At the r²SCAN level, orthorhombic CoFeNi₈ (space group No. 65) shows a magnetic moment per atom of 1.04 μ_B/atom.

According to HISS, Tl2FeSe2 (space group Ibam) (remark: not the ground state) has a magnetic moment per atom of 0.80 μ_B/atom.

At the HSE06 level, FeMoO4 (space group Cmcm) (on the lattice of CuMoO4) shows a magnetic moment per atom of 0.67 μ_B/atom.

At the LDA level, hexagonal vanadium monoselenide (VSe) (space group No. 194) (+2.4% biaxial strain in the (10-10) plane) (remark: not the ground state) shows a magnetic moment per atom of 1.35 μ_B/atom.

According to r²SCAN, tetragonal Al₂NiRh₄Cr (space group No. 123) has a magnetic moment per atom of 0.63 μ_B/atom.

According to N12, orthorhombic Pt₂Co₃Fe₃ (space group No. 69) has a magnetic moment per atom of 1.66 μ_B/atom.

At the r2SCAN+rVV10 level, YRuO3 (space group Pnma) shows a magnetic moment per atom of 0.20 μ_B/atom.

At the HSE06 level, rhombohedral Ni₃RuSrO₈ (space group No. 166) shows a magnetic moment per atom of 0.46 μ_B/atom.

At the TM level, trigonal VTaSSe₃ (space group No. 156) shows a magnetic moment per atom of 0.14 μ_B/atom.

According to r²SCAN, a two-dimensional crystal of chromium(III) oxychloride (CrOCl) (+1% uniaxial strain in its plane, at right angles to a shortest lattice vector, other dimensions held) has a magnetic moment per atom of 1.00 μ_B/atom.

According to LAK, SrNi2O3 (space group Cmmm) (remark: doubtful) has a magnetic moment per atom of 0.00 μ_B/atom.

According to HSE06, YReNi4 (space group F-43m) has a magnetic moment per atom of 0.75 μ_B/atom.